Relaxed structures from a DFT study of the reaction Sn-O-H* + SiH(NMe2)3 → Sn-O-SiH(NMe2)2* + HNMe2 (next cycle's ligand exchange; following O-H* + SnCl4 → O-SnCl3* + HCl and then O-SnCl3* + H2O → O-SnCl2(OH)* + HCl and then O-SnCl2(OH)* + H2O → O-SnCl(OH)2* + HCl and then O-SnCl(OH)2* + H2O → O-Sn(OH)3* + HCl; the grafted Sn is bonded to one O and one OH of the surface) on α-cristobalite SiO2(101) with 4.9 single silanols per nm²

They can include metastable forms, forms that only their symmetry keeps from distorting, and reference structures, such as a clean host or a free molecule. Many lattices were held, and may come from another functional. Learned potentials proposed many of the starting structures, and made any amorphous part.

A slab (6 C, 37 H, 3 N, 67 O, 33 Si and 1 Sn atoms), relaxed in r2SCAN+rVV10 with the first 40 atoms held:
147
Lattice="12.8567 0 0 -2.0524 12.6918 0 0 0 27.5" pbc="T T F"
H 7.08 2.814 6
H 3.353 5.987 6
H -0.375 9.16 6
H 8.755 12.333 6
H 1.73 0.184 6.474
H 10.859 3.357 6.474
H 7.132 6.53 6.474
H 3.405 9.703 6.474
O 5.86 1.102 7.332
O 2.133 4.275 7.332
O 11.262 7.448 7.332
O 7.535 10.621 7.332
Si 6.589 2.542 7.355
Si 2.862 5.715 7.355
Si -0.866 8.888 7.355
Si 8.264 12.061 7.355
Si 2.254 0.294 7.843
O 9.266 0.518 7.774
Si 11.383 3.467 7.843
O 5.539 3.691 7.774
Si 7.656 6.64 7.843
O 1.812 6.864 7.774
Si 3.929 9.813 7.843
O 10.942 10.037 7.774
O 0 2.816 7.898
O 9.129 5.989 7.898
O 5.402 9.162 7.898
O 1.675 12.335 7.898
Si 5.232 0.017 8.345
O 2.383 1.84 8.29
Si 1.505 3.19 8.345
O 11.512 5.013 8.29
Si 10.634 6.363 8.345
O 7.785 8.186 8.29
Si 6.907 9.536 8.345
O 4.058 11.358 8.29
O 7.806 2.577 8.414
O 4.078 5.75 8.414
O 0.351 8.923 8.414
O 9.48 12.096 8.414
Si 1.644 8.063 8.849
Si 9.108 1.719 8.856
O 10.409 2.675 8.868
Si 5.377 4.897 8.866
O 6.686 5.844 8.864
O 2.954 9.014 8.867
Si 10.782 11.238 8.853
O -0.774 12.197 8.864
O 5.215 0.65 9.835
O 1.529 3.848 9.812
O 10.641 6.996 9.829
O 6.998 10.154 9.825
O 1.391 7.466 10.326
O 10.598 10.659 10.346
O 8.93 1.148 10.364
O 5.185 4.396 10.396
O 0.086 2.168 11.22
Si 0.849 3.597 11.246
O 5.514 8.459 11.192
Si 6.311 9.865 11.245
Si 4.571 0.415 11.296
O 9.214 5.322 11.269
Si 9.982 6.754 11.277
O 1.757 11.689 11.327
O 5.27 11.087 11.494
O -0.191 4.787 11.574
O 8.96 7.957 11.62
O 3.602 1.638 11.696
Si 1.899 7.669 11.847
Si 9.409 1.343 11.901
Si 5.633 4.597 11.947
Si 11.092 10.871 11.876
O 3.372 7.027 12.005
O -0.308 10.233 12.116
O 10.893 0.777 12.165
O 7.104 3.978 12.18
O 2.058 9.225 12.224
O -1.639 12.442 12.239
O 9.441 2.897 12.323
O 5.818 0.428 12.361
Si 12.453 1.131 12.375
O 2.004 3.641 12.37
Si 8.66 4.31 12.415
O 5.732 6.148 12.412
O 11.149 6.78 12.397
Si 4.869 7.519 12.356
O 7.416 9.899 12.422
Si 1.237 10.609 12.447
Si 5.06 12.197 12.632
Si -0.4 5.896 12.74
O 8.39 0.466 12.828
Si 3.31 2.794 12.809
O 0.882 6.882 12.835
Si 8.782 9.082 12.783
O 10.008 10.132 12.82
O 4.593 3.781 12.88
O 4.966 8.414 13.709
O -0.146 1.818 13.833
O 8.882 4.996 13.877
H 4.939 10.378 13.929
O 1.471 11.181 13.911
O 4.691 11.327 14.004
H 0.779 1.808 14.138
O 2.901 2.161 14.237
H 9.802 5.071 14.173
O -0.74 5.152 14.15
O 8.678 8.399 14.243
H 5.374 0.861 14.252
H -0.401 4.255 14.264
H 8.389 7.48 14.285
H 4.228 8.549 14.361
H 3.565 1.559 14.673
O 4.923 0.689 15.09
Sn 2.791 11.389 15.425
H 7.453 1.021 15.464
O 3.302 9.42 15.461
H 2.521 8.944 15.766
H 9.686 0.851 15.871
H 6.181 11.283 15.884
H 0.544 11.362 16.421
H 5.307 9.922 16.623
C 5.631 10.954 16.765
O 1.408 11.347 16.849
Si 7.09 0.867 16.886
C 9.86 0.916 16.948
H 4.102 2.53 17.02
N 4.434 11.822 16.996
H 10.49 1.798 17.133
H 10.434 0.028 17.253
H 6.033 3.994 17.296
H 4.187 0.839 17.508
H 6.295 11.017 17.632
N 8.603 1.015 17.667
C 4.56 1.836 17.737
N 6.012 1.911 17.689
H 7.555 3.333 17.926
C 6.468 3.263 17.993
C 3.908 11.465 18.342
H 3.644 10.405 18.351
H 3.018 12.041 18.578
H 4.213 2.109 18.743
H 6.165 3.548 19.01
C 8.777 1.118 19.101
H 4.679 11.643 19.099
H 9.407 1.982 19.357
H 9.265 0.224 19.519
H 7.81 1.247 19.592

A slab (6 C, 37 H, 3 N, 67 O, 33 Si and 1 Sn atoms), relaxed in r2SCAN+rVV10 with the first 40 atoms held:
147
Lattice="12.8567 0 0 -2.0524 12.6918 0 0 0 27.5" pbc="T T F"
H 7.08 2.814 6
H 3.353 5.987 6
H -0.375 9.16 6
H 8.755 12.333 6
H 1.73 0.184 6.474
H 10.859 3.357 6.474
H 7.132 6.53 6.474
H 3.405 9.703 6.474
O 5.86 1.102 7.332
O 2.133 4.275 7.332
O 11.262 7.448 7.332
O 7.535 10.621 7.332
Si 6.589 2.542 7.355
Si 2.862 5.715 7.355
Si -0.866 8.888 7.355
Si 8.264 12.061 7.355
Si 2.254 0.294 7.843
O 9.266 0.518 7.774
Si 11.383 3.467 7.843
O 5.539 3.691 7.774
Si 7.656 6.64 7.843
O 1.812 6.864 7.774
Si 3.929 9.813 7.843
O 10.942 10.037 7.774
O 0 2.816 7.898
O 9.129 5.989 7.898
O 5.402 9.162 7.898
O 1.675 12.335 7.898
Si 5.232 0.017 8.345
O 2.383 1.84 8.29
Si 1.505 3.19 8.345
O 11.512 5.013 8.29
Si 10.634 6.363 8.345
O 7.785 8.186 8.29
Si 6.907 9.536 8.345
O 4.058 11.358 8.29
O 7.806 2.577 8.414
O 4.078 5.75 8.414
O 0.351 8.923 8.414
O 9.48 12.096 8.414
Si 1.645 8.063 8.849
Si 9.108 1.719 8.856
O 10.409 2.676 8.868
Si 5.377 4.897 8.865
O 6.686 5.844 8.865
O 2.954 9.014 8.868
Si 10.782 11.238 8.852
O -0.774 12.197 8.865
O 5.216 0.65 9.834
O 1.532 3.848 9.813
O 10.634 6.994 9.832
O 6.999 10.155 9.825
O 1.393 7.469 10.327
O 10.596 10.659 10.345
O 8.933 1.147 10.363
O 5.182 4.394 10.393
O 0.081 2.173 11.217
Si 0.85 3.599 11.245
O 5.513 8.461 11.195
Si 6.309 9.868 11.244
Si 4.572 0.417 11.296
O 9.211 5.327 11.283
Si 9.981 6.756 11.285
O 1.758 11.691 11.328
O 5.267 11.089 11.49
O -0.186 4.793 11.571
O 8.963 7.961 11.634
O 3.602 1.639 11.694
Si 1.9 7.673 11.848
Si 9.411 1.343 11.902
Si 5.631 4.595 11.943
Si 11.094 10.876 11.874
O 3.373 7.031 12.008
O -0.307 10.235 12.114
O 10.894 0.778 12.17
O 7.1 3.97 12.174
O 2.059 9.228 12.228
O -1.635 12.447 12.232
O 9.441 2.898 12.322
O 5.819 0.431 12.36
Si 12.455 1.135 12.372
O 2.001 3.637 12.373
Si 8.653 4.307 12.421
O 5.734 6.146 12.407
O 11.152 6.78 12.401
Si 4.871 7.517 12.357
O 7.415 9.906 12.42
Si 1.237 10.613 12.448
Si 5.06 12.199 12.629
Si -0.396 5.897 12.741
O 8.392 0.465 12.826
Si 3.309 2.792 12.809
O 0.883 6.887 12.836
Si 8.783 9.096 12.787
O 10.011 10.143 12.823
O 4.59 3.783 12.878
O 4.975 8.401 13.717
O -0.137 1.818 13.831
O 8.857 4.981 13.889
H 4.94 10.38 13.926
O 1.467 11.188 13.911
O 4.691 11.327 14
H 0.788 1.809 14.131
O 2.905 2.156 14.238
O -0.726 5.149 14.15
H 9.772 5.076 14.192
H 5.389 0.867 14.259
H -0.392 4.249 14.259
H 8.276 7.565 14.326
O 8.682 8.435 14.259
H 4.228 8.551 14.357
H 3.574 1.56 14.675
O 4.936 0.692 15.095
H 7.495 0.958 15.448
O 3.281 9.416 15.441
Sn 2.79 11.392 15.425
H 2.476 8.94 15.679
H 9.735 0.739 15.827
H 6.183 11.205 15.874
H 0.547 11.407 16.43
H 5.269 9.862 16.6
C 5.622 10.883 16.751
Si 7.153 0.81 16.876
C 9.924 0.771 16.903
O 1.413 11.375 16.853
N 4.449 11.782 16.988
H 10.593 1.62 17.101
H 4.218 2.566 17.054
H 8.409 12.544 17.18
H 6.2 3.966 17.299
H 4.259 0.869 17.523
N 8.68 0.91 17.637
H 6.287 10.918 17.619
N 6.117 1.884 17.692
C 4.665 1.851 17.758
H 7.708 3.254 17.907
C 6.62 3.221 17.99
H 3.631 10.383 18.345
C 3.918 11.437 18.337
H 3.043 12.032 18.575
H 4.339 2.124 18.772
H 6.342 3.514 19.011
C 8.871 0.994 19.07
H 4.696 11.597 19.091
H 9.528 1.836 19.33
H 9.337 0.081 19.474
H 7.913 1.145 19.572

A slab (6 C, 37 H, 3 N, 67 O, 33 Si and 1 Sn atoms), relaxed in r2SCAN+rVV10 with the first 40 atoms held:
147
Lattice="12.8567 0 0 -2.0524 12.6918 0 0 0 27.5" pbc="T T F"
H 7.08 2.814 6
H 3.353 5.987 6
H -0.375 9.16 6
H 8.755 12.333 6
H 1.73 0.184 6.474
H 10.859 3.357 6.474
H 7.132 6.53 6.474
H 3.405 9.703 6.474
O 5.86 1.102 7.332
O 2.133 4.275 7.332
O 11.262 7.448 7.332
O 7.535 10.621 7.332
Si 6.589 2.542 7.355
Si 2.862 5.715 7.355
Si -0.866 8.888 7.355
Si 8.264 12.061 7.355
Si 2.254 0.294 7.843
O 9.266 0.518 7.774
Si 11.383 3.467 7.843
O 5.539 3.691 7.774
Si 7.656 6.64 7.843
O 1.812 6.864 7.774
Si 3.929 9.813 7.843
O 10.942 10.037 7.774
O 0 2.816 7.898
O 9.129 5.989 7.898
O 5.402 9.162 7.898
O 1.675 12.335 7.898
Si 5.232 0.017 8.345
O 2.383 1.84 8.29
Si 1.505 3.19 8.345
O 11.512 5.013 8.29
Si 10.634 6.363 8.345
O 7.785 8.186 8.29
Si 6.907 9.536 8.345
O 4.058 11.358 8.29
O 7.806 2.577 8.414
O 4.078 5.75 8.414
O 0.351 8.923 8.414
O 9.48 12.096 8.414
Si 5.378 4.894 8.845
Si 1.65 8.061 8.849
Si 9.108 1.72 8.853
O 10.409 2.676 8.868
O 6.681 5.848 8.866
O 2.95 9.022 8.865
Si 10.784 11.238 8.855
O -0.774 12.198 8.865
O 5.187 0.646 9.84
O 1.534 3.86 9.806
O 10.637 7.003 9.83
O 6.946 10.183 9.82
O 5.188 4.299 10.333
O 1.464 7.43 10.323
O 8.933 1.147 10.359
O 10.619 10.669 10.358
O 0.122 2.18 11.229
Si 0.868 3.619 11.247
Si 4.571 0.457 11.322
O 9.227 5.376 11.322
Si 10.005 6.798 11.3
O 5.453 8.565 11.256
Si 6.281 9.95 11.264
O 1.751 11.735 11.414
O -0.179 4.802 11.58
O 8.999 8.014 11.645
O 5.276 11.184 11.574
O 3.59 1.681 11.718
Si 5.715 4.564 11.84
Si 1.978 7.653 11.843
Si 9.449 1.371 11.881
Si -1.73 10.877 11.887
O 10.92 0.758 12.119
O 7.156 3.882 12.074
O 5.887 6.135 12.149
O 3.448 7.022 12.077
O -0.278 10.226 12.134
O 2.119 9.225 12.153
O -1.597 12.452 12.249
O 9.547 2.932 12.263
O 5.807 0.509 12.376
Si 12.47 1.131 12.36
O 2.032 3.687 12.36
Si 8.681 4.294 12.4
O 11.194 6.817 12.399
Si 4.982 7.459 12.354
O 7.434 9.98 12.395
Si 1.276 10.574 12.46
Si -0.358 5.923 12.742
Si 5.058 12.326 12.687
O 8.413 0.569 12.849
Si 3.37 2.886 12.791
O 4.646 3.877 12.839
O 0.933 6.898 12.825
Si 8.779 9.152 12.789
O 10.045 10.152 12.845
O -0.181 1.824 13.827
O 5.295 8.012 13.838
O 8.765 4.89 13.906
O 1.525 11.014 13.971
O 4.706 11.544 14.117
H 0.724 1.818 14.173
H -0.439 4.251 14.22
O -0.653 5.19 14.166
H 9.627 5.185 14.224
O 3.09 2.328 14.281
O 8.586 8.516 14.264
H 5.225 10.745 14.293
H 7.733 8.089 14.414
H 4.647 8.515 14.395
H 3.814 0.877 14.778
H 6.517 1.514 14.755
H 3.753 2.607 15.061
O 4.442 0.463 15.408
H 8.573 1.951 15.373
O 3.848 9.454 15.478
Sn 2.774 11.168 15.522
H 5.926 4.248 15.641
H 4.263 4.773 15.971
Si 5.883 1.456 16.086
H 3.431 8.865 16.12
H 6.005 12.176 16.123
N 4.624 2.741 16.336
C 5.083 4.134 16.324
C 8.551 2.307 16.406
H 8.913 3.347 16.404
H 0.712 10.237 16.533
N 7.211 2.232 16.947
O 1.537 10.528 16.936
N 4.047 12.391 16.904
H 9.276 1.71 16.986
H 2.703 3.259 17.029
C 5.459 11.993 17.049
H 3.121 1.55 17.215
C 3.515 2.565 17.28
H 5.389 4.487 17.316
H 5.52 10.928 17.296
H 5.934 12.572 17.845
H 2.363 12.608 18.188
C 7.15 2.728 18.298
H 3.815 2.766 18.318
C 3.422 12.359 18.251
H 7.527 3.761 18.364
H 6.122 2.728 18.672
H 3.5 11.355 18.679
H 5.988 0.371 18.914
H 7.757 2.128 19

A slab (6 C, 37 H, 3 N, 67 O, 33 Si and 1 Sn atoms), relaxed in r2SCAN+rVV10 with the first 40 atoms held:
147
Lattice="12.8567 0 0 -2.0524 12.6918 0 0 0 27.5" pbc="T T F"
H 7.08 2.814 6
H 3.353 5.987 6
H -0.375 9.16 6
H 8.755 12.333 6
H 1.73 0.184 6.474
H 10.859 3.357 6.474
H 7.132 6.53 6.474
H 3.405 9.703 6.474
O 5.86 1.102 7.332
O 2.133 4.275 7.332
O 11.262 7.448 7.332
O 7.535 10.621 7.332
Si 6.589 2.542 7.355
Si 2.862 5.715 7.355
Si -0.866 8.888 7.355
Si 8.264 12.061 7.355
Si 2.254 0.294 7.843
O 9.266 0.518 7.774
Si 11.383 3.467 7.843
O 5.539 3.691 7.774
Si 7.656 6.64 7.843
O 1.812 6.864 7.774
Si 3.929 9.813 7.843
O 10.942 10.037 7.774
O 0 2.816 7.898
O 9.129 5.989 7.898
O 5.402 9.162 7.898
O 1.675 12.335 7.898
Si 5.232 0.017 8.345
O 2.383 1.84 8.29
Si 1.505 3.19 8.345
O 11.512 5.013 8.29
Si 10.634 6.363 8.345
O 7.785 8.186 8.29
Si 6.907 9.536 8.345
O 4.058 11.358 8.29
O 7.806 2.577 8.414
O 4.078 5.75 8.414
O 0.351 8.923 8.414
O 9.48 12.096 8.414
Si 9.108 1.718 8.852
O 10.407 2.677 8.867
Si 5.378 4.893 8.856
O 6.681 5.848 8.867
Si 1.649 8.064 8.851
O 2.954 9.017 8.866
Si 10.782 11.238 8.852
O -0.775 12.198 8.864
O 5.248 0.675 9.817
O 1.529 3.849 9.813
O 10.63 7.008 9.827
O 6.927 10.165 9.83
O 1.434 7.474 10.338
O 10.6 10.661 10.349
O 8.937 1.126 10.35
O 5.194 4.328 10.363
O 0.056 2.201 11.228
Si 0.846 3.616 11.248
O 1.761 11.7 11.235
Si 4.567 0.435 11.259
O 9.165 5.393 11.28
Si 9.97 6.803 11.284
O 5.474 8.521 11.292
Si 6.273 9.927 11.281
O 3.56 1.651 11.592
O -0.169 4.826 11.575
O 8.977 8.027 11.634
O 5.255 11.152 11.597
Si 9.418 1.371 11.879
Si 5.661 4.542 11.899
Si 1.928 7.697 11.865
Si -1.745 10.892 11.871
O 3.391 7.048 12.083
O -0.283 10.264 12.108
O 10.884 0.77 12.173
O 9.512 2.943 12.214
O 7.125 3.916 12.173
O 2.083 9.26 12.218
O -1.63 12.468 12.214
O 5.773 6.101 12.298
O 5.759 0.482 12.365
Si 12.442 1.144 12.371
O 2.008 3.641 12.373
Si 8.675 4.315 12.389
O 11.146 6.799 12.396
Si 4.917 7.471 12.407
O 7.43 9.985 12.408
Si 1.268 10.653 12.391
Si 3.312 2.763 12.749
Si -0.39 5.935 12.739
Si 5.021 12.314 12.689
O 8.353 0.594 12.837
O 0.88 6.934 12.839
Si 8.78 9.159 12.788
O 10.05 10.154 12.842
O 4.612 3.743 12.855
O -0.145 1.817 13.834
O 1.535 11.317 13.811
O 8.883 4.917 13.882
O 5.159 8.097 13.877
H 0.779 1.782 14.132
H 9.784 5.156 14.14
O 4.686 11.566 14.137
O 2.954 2.09 14.171
H -0.415 4.274 14.242
O -0.71 5.189 14.152
O 8.612 8.519 14.265
H 5.16 10.734 14.285
H 7.77 8.083 14.437
H 4.443 8.568 14.388
H 3.621 1.484 14.613
H 5.302 2.975 14.891
O 3.469 9.465 15.332
O 4.762 0.695 15.415
H 6.715 4.824 15.447
H 7.546 3.262 15.545
Sn 2.657 11.33 15.464
H 4.357 4.964 15.792
H 2.878 8.876 15.816
N 5.466 3.158 15.881
C 6.751 3.868 15.978
H 0.343 10.769 16.122
H 3.414 3.509 16.193
H 5.785 12.192 16.193
C 4.363 4.019 16.345
O 1.133 10.883 16.661
Si 5.517 1.212 16.785
H 6.982 4.048 17.03
H 5.522 10.621 16.986
H 2.716 1.107 17.058
H 6.933 1.564 17.051
C 5.345 11.7 17.06
N 3.905 11.987 17.154
H 4.498 4.222 17.409
C 3.041 1.435 18.048
H 5.856 12.074 17.955
N 4.48 1.588 18.091
H 2.534 2.383 18.283
C 3.415 11.457 18.439
H 3.607 10.379 18.503
H 2.344 11.623 18.538
H 2.694 0.682 18.772
H 3.941 11.947 19.267
C 4.975 2.017 19.377
H 6.066 2.104 19.365
H 4.563 2.999 19.662
H 4.703 1.308 20.175

A slab (6 C, 37 H, 3 N, 67 O, 33 Si and 1 Sn atoms), relaxed in r2SCAN+rVV10 with the first 40 atoms held:
147
Lattice="12.8567 0 0 -2.0524 12.6918 0 0 0 27.5" pbc="T T F"
H 7.08 2.814 6
H 3.353 5.987 6
H -0.375 9.16 6
H 8.755 12.333 6
H 1.73 0.184 6.474
H 10.859 3.357 6.474
H 7.132 6.53 6.474
H 3.405 9.703 6.474
O 5.86 1.102 7.332
O 2.133 4.275 7.332
O 11.262 7.448 7.332
O 7.535 10.621 7.332
Si 6.589 2.542 7.355
Si 2.862 5.715 7.355
Si -0.866 8.888 7.355
Si 8.264 12.061 7.355
Si 2.254 0.294 7.843
O 9.266 0.518 7.774
Si 11.383 3.467 7.843
O 5.539 3.691 7.774
Si 7.656 6.64 7.843
O 1.812 6.864 7.774
Si 3.929 9.813 7.843
O 10.942 10.037 7.774
O 0 2.816 7.898
O 9.129 5.989 7.898
O 5.402 9.162 7.898
O 1.675 12.335 7.898
Si 5.232 0.017 8.345
O 2.383 1.84 8.29
Si 1.505 3.19 8.345
O 11.512 5.013 8.29
Si 10.634 6.363 8.345
O 7.785 8.186 8.29
Si 6.907 9.536 8.345
O 4.058 11.358 8.29
O 7.806 2.577 8.414
O 4.078 5.75 8.414
O 0.351 8.923 8.414
O 9.48 12.096 8.414
Si 9.102 1.72 8.842
O 10.409 2.669 8.868
Si 5.379 4.893 8.851
O 6.68 5.851 8.864
Si 1.649 8.064 8.852
O 2.954 9.019 8.867
Si 10.781 11.239 8.854
O -0.773 12.194 8.865
O 5.252 0.662 9.827
O 1.549 3.805 9.836
O 10.653 7.006 9.826
O 6.934 10.164 9.832
O 8.865 1.125 10.324
O 5.203 4.314 10.345
O 1.444 7.472 10.341
O 10.593 10.67 10.354
O 1.8 11.671 11.247
Si 4.598 0.414 11.279
O 0.122 2.164 11.307
Si 0.923 3.569 11.302
O 9.275 5.319 11.274
Si 10.028 6.751 11.29
O 5.507 8.487 11.275
Si 6.306 9.888 11.285
O -0.093 4.786 11.617
O 5.276 11.091 11.642
O 3.599 1.611 11.666
O 8.993 7.94 11.652
Si 9.446 1.325 11.817
O 10.897 0.648 11.948
Si 5.725 4.513 11.866
Si 1.965 7.662 11.862
Si -1.742 10.865 11.877
O 3.433 7.017 12.049
O 7.196 3.875 12.064
O -0.27 10.231 12.059
O 9.585 2.877 12.217
O 2.115 9.228 12.233
O 5.848 6.077 12.255
O -1.644 12.421 12.297
O 5.798 0.427 12.385
Si 12.401 1.096 12.378
O 2.085 3.595 12.425
Si 8.734 4.248 12.368
O 11.212 6.778 12.391
Si 4.963 7.42 12.38
O 7.474 9.931 12.402
Si 1.274 10.606 12.358
Si 5.078 12.284 12.696
O 8.411 0.556 12.816
Si 3.411 2.751 12.819
O 4.696 3.738 12.831
Si -0.336 5.903 12.764
Si 8.808 9.084 12.788
O 10.083 10.073 12.841
O 0.933 6.907 12.855
O 12.453 1.803 13.831
O 1.494 11.247 13.811
O 8.878 4.845 13.869
O 5.207 8.026 13.861
H 9.773 5.04 14.179
O -0.675 5.176 14.181
O 4.768 11.635 14.197
O 3.176 2.127 14.28
H -0.356 4.269 14.286
O 8.634 8.463 14.275
H 7.853 7.915 14.413
H 4.547 8.546 14.362
H 8.983 11.612 14.435
H 5.288 10.865 14.468
H 12.302 1.233 14.636
H 3.879 1.611 14.727
H 10.047 0.348 14.803
H -0.875 12.017 14.897
H -0.522 9.585 15.062
C 8.614 12.249 15.241
H 5.897 0.809 15.329
H 11.004 8.44 15.311
Sn 2.639 11.313 15.384
O 3.749 9.661 15.52
O 5.015 0.56 15.631
C -1.213 9.181 15.806
H 7.973 11.634 15.891
N 11.785 0.144 15.979
Si -1.659 11.889 16.14
H 1.985 1.481 16.167
H 3.389 9.142 16.251
N 10.831 10.249 16.367
H 10.746 1.876 16.569
H -0.618 8.673 16.578
H 9.096 9.123 16.748
C 11.32 1.055 17.018
O 1.58 10.871 16.955
H 0.803 11.473 17.077
C 1.966 1.203 17.224
C 9.8 9.783 17.271
N -0.66 12.561 17.393
H 2.997 1.228 17.599
H 12.164 1.485 17.556
H 10.665 0.553 17.747
H 9.238 10.628 17.683
H 1.395 1.968 17.77
H 10.224 9.222 18.118
C -0.847 12.194 18.79
H -1.207 11.165 18.861
H 0.489 0.161 19.304
H 0.107 12.257 19.326

A slab (6 C, 37 H, 3 N, 67 O, 33 Si and 1 Sn atoms), relaxed in r2SCAN+rVV10 with the first 40 atoms held:
147
Lattice="12.8567 0 0 -2.0524 12.6918 0 0 0 27.5" pbc="T T F"
H 7.08 2.814 6
H 3.353 5.987 6
H -0.375 9.16 6
H 8.755 12.333 6
H 1.73 0.184 6.474
H 10.859 3.357 6.474
H 7.132 6.53 6.474
H 3.405 9.703 6.474
O 5.86 1.102 7.332
O 2.133 4.275 7.332
O 11.262 7.448 7.332
O 7.535 10.621 7.332
Si 6.589 2.542 7.355
Si 2.862 5.715 7.355
Si -0.866 8.888 7.355
Si 8.264 12.061 7.355
Si 2.254 0.294 7.843
O 9.266 0.518 7.774
Si 11.383 3.467 7.843
O 5.539 3.691 7.774
Si 7.656 6.64 7.843
O 1.812 6.864 7.774
Si 3.929 9.813 7.843
O 10.942 10.037 7.774
O 0 2.816 7.898
O 9.129 5.989 7.898
O 5.402 9.162 7.898
O 1.675 12.335 7.898
Si 5.232 0.017 8.345
O 2.383 1.84 8.29
Si 1.505 3.19 8.345
O 11.512 5.013 8.29
Si 10.634 6.363 8.345
O 7.785 8.186 8.29
Si 6.907 9.536 8.345
O 4.058 11.358 8.29
O 7.806 2.577 8.414
O 4.078 5.75 8.414
O 0.351 8.923 8.414
O 9.48 12.096 8.414
Si 9.108 1.721 8.85
Si 1.647 8.064 8.849
Si 10.78 11.239 8.85
O 10.409 2.677 8.867
Si 5.377 4.893 8.855
O 6.681 5.846 8.865
O 2.953 9.018 8.868
O -0.772 12.192 8.866
O 5.25 0.645 9.834
O 1.555 3.835 9.822
O 10.646 7.005 9.825
O 6.931 10.162 9.835
O 8.94 1.137 10.35
O 1.413 7.475 10.334
O 10.57 10.665 10.342
O 5.183 4.322 10.355
O 0.138 2.125 11.208
Si 4.604 0.389 11.288
Si 0.899 3.555 11.263
O 9.226 5.336 11.265
Si 10.005 6.757 11.282
O 5.505 8.471 11.253
Si 6.303 9.875 11.291
O 1.815 11.642 11.281
O -0.15 4.735 11.603
O 8.991 7.958 11.645
O 3.592 1.586 11.657
O 5.279 11.082 11.661
Si 9.46 1.357 11.868
Si 5.684 4.513 11.885
Si 1.944 7.638 11.852
Si -1.744 10.849 11.858
O 3.415 6.997 11.995
O -0.282 10.19 12.009
O 10.927 0.738 12.112
O 7.155 3.876 12.085
O 9.553 2.917 12.255
O 5.806 6.069 12.297
O 2.09 9.193 12.27
O -1.596 12.41 12.252
O 5.805 0.425 12.389
Si 12.482 1.096 12.356
O 2.047 3.572 12.401
Si 8.688 4.28 12.375
O 11.191 6.759 12.38
Si 4.929 7.427 12.368
O 7.462 9.912 12.417
Si 1.246 10.574 12.373
Si -0.369 5.867 12.74
Si 5.086 12.281 12.714
O 8.415 0.56 12.825
Si 3.374 2.728 12.797
O 4.657 3.714 12.846
O 0.916 6.85 12.827
Si 8.813 9.091 12.798
O 10.071 10.101 12.837
O -0.155 1.799 13.815
O 5.13 8.069 13.83
O 1.388 11.208 13.838
O 8.814 4.916 13.864
H 0.749 1.757 14.164
O 3.042 2.076 14.235
H -0.487 4.212 14.237
H 9.704 5.114 14.185
O -0.708 5.15 14.164
O 4.765 11.648 14.217
O 8.7 8.448 14.277
H 4.477 8.634 14.311
H 8.013 7.785 14.407
H 5.241 10.845 14.478
H 3.71 1.522 14.701
H 2.971 5.919 14.805
H 1.188 7.553 15.198
H 5.757 0.821 15.322
H 1.397 4.224 15.431
H 6.479 5.081 15.45
O 3.673 9.601 15.433
Sn 2.615 11.247 15.36
O 4.877 0.522 15.576
H 6.49 7.482 15.976
H 3.259 8.837 16.009
H 5.211 4.055 16.158
Si 3.361 6.034 16.233
C 5.842 4.93 16.335
C 1.231 7.671 16.282
H 1.784 2.839 16.461
C 1.581 3.919 16.463
N 5.023 6.101 16.607
H 0.831 8.653 16.552
H 0.59 6.902 16.736
N 2.63 7.567 16.748
C 5.82 7.289 16.824
H 5.195 8.174 16.943
H 0.663 4.093 17.045
N 2.712 4.649 16.995
O 1.531 10.971 16.979
H 6.503 4.71 17.186
H 1.205 11.81 17.322
H 6.441 7.178 17.725
C 2.686 7.818 18.197
H 3.435 3.135 18.27
C 3.126 4.191 18.305
H 2.347 8.838 18.403
H 3.707 7.702 18.566
H 3.973 4.781 18.662
H 2.04 7.119 18.747
H 2.312 4.272 19.041
